Ru(0001) slab with H adatoms in threefold fcc sites at full monolayer coverage, surface Ru atom (bonded to 2 H and 9 Ru, and to 2 C of the adsorbate; 0.2 Å above the adsorbate-free surface's top heavy atom) beside intact adsorbed C2H2, adsorption density 0.99 nm⁻²; r2SCAN ΔSCF on r2SCAN+rVV10 geometries (remark: at best metastable, as a reacted form is lower; a bond of the surface opens); BE(Ru 3d5/2) relative to the Fermi edge with single-line experimental calibration 279.99 eV; Ru 3d5/2 chemical shift referenced to the substrate's own Ru 3d5/2 line -0.01 eV; Ru 3d5/2 XPS shift due to initial-state effects, measured from the substrate's own peak -0.04 eV; Ru 3d5/2 core-level shift from the substrate line (final-state part only) 0.03 eV
bare RuAl(110), surface Ru atom (bonded to 6 Al and 4 Ru, and to 2 C and Co of the adsorbate; 0.2 Å above the adsorbate-free surface's top heavy atom; one of 2 alike) beside intact adsorbed CoCp2, coverage 1.00 per nm²; PBEsol ΔSCF on r2SCAN+rVV10 geometries (remark: its lab check passed, but had no case like this; partly dissociated, with a bond stretched by over 18%; may be in another magnetic state; its calibration, in a metal, may not carry over; at best metastable, as a reacted form is lower); BE(Ru 3d5/2) relative to the Fermi edge with single-line experimental calibration 279.03 eV